DFT results

triclinic MgBe₂Cl₆ in P1̄ by r2SCAN+rVV10 => energy of formation -1.82 eV per atom